La6Sb5P in No. 12 by r2SCAN+rVV10 → 44 component of the elastic stiffness tensor in Voigt notation 49.5 GPa, 55 component of the elastic stiffness tensor in Voigt notation 49.8 GPa, 66 component of the elastic stiffness tensor in Voigt notation 36.3 GPa, 15 component of the elastic stiffness tensor in Voigt notation -18.7 GPa, 25 component of the elastic stiffness tensor in Voigt notation 18.8 GPa, 35 component of the elastic stiffness tensor in Voigt notation 0.1 GPa
Y2MgCu3 in No. 164 by r2SCAN → 400–700 nm absorption cross section per volume of a sphere in water in the small-particle limit 29 μm²/μm³, 700–1350 nm absorption cross section per volume of a sphere in water in the small-particle limit 6.6 μm²/μm³
SbPO2Cl6 in No. 14 by r2SCAN+rVV10 → Sb-site V_zz -11.9 ×10²¹ V/m², quadrupole asymmetry parameter for antimony 0.42, Sb NQCC (absolute value) 156 MHz, highest-frequency Sb NQR line 45.5 MHz, P-site V_zz 3.24 ×10²¹ V/m², quadrupole asymmetry parameter for phosphorus 1
CaInSn4 in No. 65, 119Sn Mössbauer spectroscopy by r2SCAN → site-averaged isomer shift δ_IS (CaSnO3 or SnO2 reference) 2.63 mm/s